Computed values

r2SCAN+D3(BJ) run on Sr3Cu2AgAs3 (space group R32) finished: enthalpy of formation = -0.91 eV/atom
PET-OMat-S+D3(BJ) (machine-learned potential) run on InGaSe3 (space group Cmc21) finished: enthalpy of formation = -0.54 eV/atom
r²SCAN run on FePTe (space group P21/c) finished: enthalpy of formation = -0.23 eV/atom
HSE run on AsB4N2P (space group P3m1) finished: enthalpy of formation = -0.05 eV/atom
SCAN+rVV10 run on Cd4S5Se3Zn4 (space group P3m1) (remark: doubtful: it includes the strain energy of another functional's geometry) finished: enthalpy of formation = -0.77 eV/atom
LDA run on S4Sn3Te2 (space group P3m1) finished: enthalpy of formation = -0.33 eV/atom
GGA-PBEsol run on MgO6PbTi2 (space group Pmm2) finished: enthalpy of formation = -2.62 eV/atom
GGA-PBEsol run on AlAs2Ga2P (space group Imm2) finished: enthalpy of formation = -0.39 eV/atom
PBEsol+D3(BJ) run on LiAuO2 (space group C2/m) finished: enthalpy of formation = -0.90 eV/atom
r²SCAN run on Ba2GaO4 (space group I4/mmm) finished: enthalpy of formation = -2.36 eV/atom
r²SCAN run on Al4AsP2Sb (space group Amm2) finished: enthalpy of formation = -0.54 eV/atom
GGA-PBEsol run on Nb2Co2GaSb (space group I-42d) finished: enthalpy of formation = -0.44 eV/atom